Q: What does a fit to the RPA's screening (on r2SCAN's bands) give for LiNa3O2 (space group Ibam, No. 72)?
A: The inverse range of the screening is 1.22 Å⁻¹.

Task: estimate the a fit to the RPA's screening (on r2SCAN's bands) result for BeCu2SiTe4 (space group I-4, No. 82).
Answer: inverse range of the screening 1.21 Å⁻¹

Task: estimate the a fit to the RPA's screening (on r2SCAN's bands) result for InMgCaSiAs (space group P3m1, No. 156).
Answer: inverse range of the screening 1.18 Å⁻¹

Q: What does a fit to the RPA's screening (on r2SCAN's bands) give for MgBi2O6 (space group P-31m, No. 162)?
A: The inverse range of the screening is 1.36 Å⁻¹.